Simulation summary

otherwise H-covered GaN(0001), reaction B(C2H5)3(g) + NH2* → NH(B(C2H5)2)* + C2H6(g) (exchange with a surface group; the two bonds swap partners) at a surface Ga atom, H on three top atoms in four, a neighbouring Ga bears H, 1.05 nm² cell | r2SCAN+rVV10 (remark: the surface rearranged as it relaxed) | length of the new B-N bond in the product: 1.42 Å